Computed values

With r2SCAN+rVV10, we obtain for an isolated slab with 6 metal-atom layers built from bulk non-polar Pbcn Hf₀.₅Zr₀.₅O₂ in the (010) orientation (indexed on a 4.9 × 5.7 × 5.2 Å cell, Hf and Zr in alternate planes, with 1 H2O taken up on each face per 26 Å² cell) (remark: not checked against measurements; it may have no barrier to the lower form; sensitive to the arrangement of H; only metastable) a percent change in the distance between cation planes 1 and 2 with respect to the bulk (counting from the side with the higher vacuum level) of -0.9 %, a percent change in the distance between cation planes 2 and 3 with respect to the bulk (counting from the side with the higher vacuum level) of -0.2 %, a percent change in the distance between cation planes 3 and 4 with respect to the bulk (counting from the side with the higher vacuum level) of -0.2 %, a percent change in the distance between cation planes 4 and 5 with respect to the bulk (counting from the side with the higher vacuum level) of -0.3 % and a percent change in the distance between cation planes 5 and 6 with respect to the bulk (counting from the side with the higher vacuum level) of -1.3 %.